First-principles data

IrAg2Cu2Al5 intermetallic [No. 8] | PBEsol | atomic volume 15.3 Å3/atom
barium scandium rhodium oxide BaScRhO6 [No. 163], -1% biaxial strain in the (0001) plane | PBEsol | net spin moment 0.08 μB per atom